First-principles data

[HSE06] monoclinic manganese ruthenium oxide MnRuO4 in No. 14: band gap by HSE06 = 1.33 eV